(001)-oriented chalcopyrite MgGeP2 surface, terminated by half a plane of P, with MgGe beneath, from the bulk band edges by HSE06 hybrid DFT => electron affinity χ 3.8 eV
(001)-oriented Cl1 O3 Se1 Sm1 surface (Pnma), OCl-terminated, with Se beneath, from the bulk band edges by HSE06 hybrid DFT (remark: 4f levels left out) => electron affinity χ 2.2 eV
(100)-oriented Ca3 Cr3 O16 P4 surface (P-1), Ca-terminated, with O beneath, from the bulk band edges by r2SCAN+U => electron affinity χ 1.5 eV
Ba2CaC6O6N6 (R-3), (01-15) surface, ending in O over O and N, from the bulk band edges by HSE06 hybrid DFT => electron affinity χ 1.1 eV